First-principles data

silicon-I, substitutional Mn impurity (MnSi), charge-state-specific ground-state geometry by HSE06 -> (-1/-2) defect level above the top of the valence band 0.99 eV, pressure coefficient of ε(-1/-2) − E_V 7 meV/GPa, d(E_C − E_T)/dp, -1/-2 level -25 meV/GPa
4H-silicon carbide, As substituting for Si adjacent to a vacancy on the C sublattice (AsSi–VC), at the h site of Si and the k site of C, spin moment 1 μB in charge state 0 and 0 μB in charge state -1 by HSE06 -> acceptor ionization energy (0/-1) 2.40 eV, (0/-1) defect level below the bottom of the conduction band 0.74 eV
2H-WSe2 [P63/mmc], interstitial Ti by r2SCAN+rVV10 with HSE06 band edges (remark: a lower state may be missing; less sure for a partly filled d or f shell) -> (+2/+1) defect level above the top of the valence band 0.90 eV, (+2/+1) defect level below the bottom of the conduction band 0.60 eV, (+1/0) defect level above the top of the valence band 1.50 eV, donor ionization energy (+1/0) 0.01 eV
monoclinic hafnia [No. 14], As substituting for O (AsO), 3-coordinate O site, mean O–Hf bond length 2.08 Å, spin-only moments 0 μB (charge +5) and 1 μB (charge +4), charge +4 in a higher-lying local minimum by DD-r2SCAN (remark: it has rearranged away from the named sites; one charge is never the lowest (negative U)) -> (+5/+4) defect level above the top of the valence band 3.17 eV, (+5/+4) defect level below the bottom of the conduction band 3.41 eV
extra ruthenium atom in phosphosilicate glass with a 1:8 P-to-Si ratio, mean of per-cell minimum-energy sites by r2SCAN+rVV10 on r2SCAN geometries (remark: not checked against measurements; the glass is a bond-switching model; inside a band) -> (+3/+2) defect level above the top of the valence band -0.23 eV
GeAsSe [No. 52], Si in an interstitial position (Si_i) by r2SCAN+rVV10 with HSE06 band edges (remark: a lower state may be missing) -> (+2/+1) defect level above the top of the valence band 0.68 eV, (+2/+1) defect level below the bottom of the conduction band 1.59 eV
hexagonal cadmium sulphide, C in an interstitial position (C_i) by G0W0@r2SCAN + r2SCAN+rVV10 relaxation energies (remark: a lower state may be missing; a charge may not be stable; not converged with the cell's size; not checked against measurements) -> (+2/+1) defect level above the top of the valence band 0.84 eV
Dy2O3 [Ia-3], La on Dy's site, on the 8a site with 6 O neighbours at a mean 2.28 Å by HSE06 (remark: less sure for a partly filled d or f shell; the host's gap may be too narrow) -> acceptor ionization energy (0/-1) 5.34 eV, (0/-1) defect level below the bottom of the conduction band 0.13 eV
Ta3N5 [Cmcm], Na on Ta's site, on the 4c site with 6 N neighbours at a mean 2.08 Å by r2SCAN with HSE06 band edges (remark: a charge may not be stable) -> (0/-4) defect level above the top of the valence band 1.12 eV, (0/-4) defect level below the bottom of the conduction band 1.15 eV
an adatom of H on free-standing monolayer SnSe (puckered) by rev-vdW-DF2 (remark: such values missed their lab check) -> (+1/-1) defect level above the top of the valence band 0.49 eV, (+1/-1) defect level below the bottom of the conduction band 0.53 eV, defect level ε(+1/-1) with respect to the vacuum level -4.05 eV
diamond-cubic germanium, substitutional N impurity adjacent to H in an interstitial position (N_Ge–H_i), charge-state-specific ground-state geometry by DD-r2SCAN -> acceptor ionization energy (0/-1) 0.61 eV, pressure coefficient of ε(0/-1) − E_V 33 meV/GPa, d(E_C − E_T)/dp, 0/-1 level 16 meV/GPa
beta-Si3N4 [P63/m], Rh on Si's site by r2SCAN with HSE06 band edges (remark: less sure for a partly filled d or f shell; the host's gap may be too narrow) -> (+1/0) defect level above the top of the valence band 1.40 eV, donor ionization energy (+1/0) 4.37 eV, acceptor ionization energy (0/-1) 2.42 eV, (0/-1) defect level below the bottom of the conduction band 3.34 eV, (-1/-2) defect level above the top of the valence band 3.56 eV, (-1/-2) defect level below the bottom of the conduction band 2.21 eV
YAG (yttrium aluminum garnet), Ru substituting for Y (RuY) by HSE06 (remark: less sure for a partly filled d or f shell; the host's gap may be too narrow) -> (+2/+1) defect level above the top of the valence band 0.98 eV, (+2/+1) defect level below the bottom of the conduction band 5.32 eV, (+1/0) defect level above the top of the valence band 2.30 eV, donor ionization energy (+1/0) 3.99 eV, acceptor ionization energy (0/-1) 3.58 eV, (0/-1) defect level below the bottom of the conduction band 2.71 eV
2H-molybdenum ditelluride [No. 194], Mg in an interstitial position (Mg_i) by DD-RSH-CAM (remark: a lower state may be missing; a less sure level; may be too deep; a charge may not be stable; this method missed its lab check) -> (+2/+1) defect level above the top of the valence band 0.79 eV, (+2/+1) defect level below the bottom of the conduction band 0.35 eV, (+1/0) defect level above the top of the valence band 0.98 eV, donor ionization energy (+1/0) 0.16 eV
zinc-blende GaAs [F-43m], Ni on Ga's site by r2SCAN with HSE06 band edges (remark: spin-orbit coupling matters here, and is left out; less sure for a partly filled d or f shell; this method missed its lab check) -> acceptor ionization energy (0/-1) 0.45 eV, (0/-1) defect level below the bottom of the conduction band 0.91 eV [measured: GaAs (F-43m): defect level above the valence band 0.35 eV (for Ni, acceptor, Ga site), defect level above the valence band 0.38 eV (for Ni, acceptor, bulk material)]
alpha-aluminum oxide [No. 167], Ti in an interstitial position (Ti_i) by r2SCAN with HSE06 band edges (remark: a lower state may be missing; less sure for a partly filled d or f shell; the host's gap may be too narrow) -> (+2/+1) defect level above the top of the valence band 5.68 eV, (+2/+1) defect level below the bottom of the conduction band 2.43 eV, (+1/0) defect level above the top of the valence band 7.00 eV, donor ionization energy (+1/0) 1.11 eV
extra In atom in porous OSG (SiCOH) with CH3:Si = 2:3, mean of per-cell minimum-energy sites by HSE06 on r2SCAN geometries (remark: not checked against measurements; the glass is a bond-switching model; inside a band) -> (+2/+1) defect level above the top of the valence band -0.04 eV
cubic diamond (carbon), substitutional Ga impurity (GaC), charge-state-specific ground-state geometry by HSE06 -> (+1/0) defect level above the top of the valence band 0.07 eV, pressure coefficient of ε(+1/0) − E_V 0 meV/GPa, d(E_C − E_T)/dp, +1/0 level 5 meV/GPa
N substituting for B in free-standing single-layer h-BN by HSE06 (remark: such values missed their lab check) -> (+1/0) defect level above the top of the valence band 1.29 eV, defect level ε(+1/0) with respect to the vacuum level -5.28 eV, acceptor ionization energy (0/-1) 5.79 eV, defect level ε(0/-1) with respect to the vacuum level -0.78 eV
disilicon dinitride oxide [No. 36], Li substituting for Si (LiSi) by r2SCAN with HSE06 band edges (remark: a charge may not be stable; the host's gap may be too narrow; the carriers probably lie mostly on the host's atoms) -> acceptor ionization energy (0/-1) 1.71 eV, (0/-1) defect level below the bottom of the conduction band 4.90 eV
3R-MoS2 [R3m], Ge on S's site, on the 3a site with 3 Mo neighbours at a mean 2.40 Å by G0W0@r2SCAN + r2SCAN+rVV10 relaxation energies (remark: not converged with the cell's size; not checked against measurements) -> acceptor ionization energy (0/-1) 0.24 eV, (-1/-2) defect level above the top of the valence band 0.98 eV
wurtzite AlN [P63mc], Nb on Al's site by HSE06 (remark: less sure for a partly filled d or f shell; a charge may not be stable; the host's gap may be too narrow) -> (-1/-2) defect level above the top of the valence band 5.55 eV, (-1/-2) defect level below the bottom of the conduction band 0.05 eV
β-gallium(III) oxide, C substituting for O (CO), 3-coordinate O site, mean O–Ga bond length 1.91 Å, spin-only moments 1 μB (charge +3) and 0 μB (charge +2), charge +3 in a higher-lying local minimum by HISS (remark: it has rearranged away from the named sites; one charge is never the lowest (negative U); this method missed its lab check) -> (+3/+2) defect level above the top of the valence band 2.27 eV, (+3/+2) defect level below the bottom of the conduction band 3.12 eV
fluorite calcium fluoride, H substituting for F (HF) by r2SCAN with HSE06 band edges (remark: a charge may not be stable; the host's gap may be too narrow; the carriers probably lie mostly on the host's atoms) -> (0/-2) defect level above the top of the valence band 9.43 eV, (0/-2) defect level below the bottom of the conduction band 0.02 eV
tungstenite (tungsten disulphide) [No. 194], B substituting for S (BS) by DD-RSH-CAM (remark: not converged with the cell's size) -> acceptor ionization energy (0/-1) 0.22 eV, (0/-1) defect level below the bottom of the conduction band 1.40 eV
zinc blende gallium(III) phosphide [No. 216], W substituting for Ga (WGa), charge-state-specific ground-state geometry by HSE06 (remark: not checked against measurements) -> acceptor ionization energy (0/-1) 1.54 eV, pressure coefficient of ε(0/-1) − E_V -7 meV/GPa, d(E_C − E_T)/dp, 0/-1 level -13 meV/GPa
In3AlAs4 [P-43m], interstitial Ta, an ordered alloy by DD-RSH-CAM (remark: a lower state may be missing; spin-orbit coupling matters here, and is left out; less sure for a partly filled d or f shell; this method missed its lab check) -> (+4/+3) defect level above the top of the valence band 0.34 eV, (+4/+3) defect level below the bottom of the conduction band 0.81 eV
aluminum antimonide [No. 216], As substituting for Al (AsAl) by DD-RSH-CAM (remark: spin-orbit coupling matters here, and is left out) -> (+1/0) defect level above the top of the valence band 0.69 eV, donor ionization energy (+1/0) 1.11 eV
rutile titania [No. 136], Pd substituting for Ti (PdTi) by HSE06 (remark: less sure for a partly filled d or f shell; a charge may not be stable; the host's gap is unsure) -> acceptor ionization energy (0/-1) 1.91 eV, (0/-1) defect level below the bottom of the conduction band 1.50 eV, (-1/-2) defect level above the top of the valence band 2.12 eV, (-1/-2) defect level below the bottom of the conduction band 1.29 eV
wurtzite ZnO [P63mc], Co on Zn's site, in its lowest form at each charge by HSE06 (remark: not checked against measurements) -> (+1/0) defect level above the top of the valence band 1.10 eV, pressure coefficient of ε(+1/0) − E_V -4 meV/GPa, d(E_C − E_T)/dp, +1/0 level 21 meV/GPa
Cu interstitial in a-Sc2O3, mean of per-cell minimum-energy sites by r2SCAN+rVV10 on r2SCAN geometries (remark: not checked against measurements; a learned potential made the glass) -> (+2/+1) defect level above the top of the valence band 1.53 eV, (+1/-1) defect level above the top of the valence band 3.43 eV
1T-PtS2 (monolayer, free-standing), defect: S adatom by dielectric-dependent range-separated hybrid r2SCAN (remark: the defect holds the carrier little better than the perfect sheet does; a charge is only barely stable; such values missed their lab check) -> acceptor ionization energy (0/-1) 3.04 eV, (0/-1) defect level below the bottom of the conduction band 0.12 eV, defect level ε(0/-1) with respect to the vacuum level -4.23 eV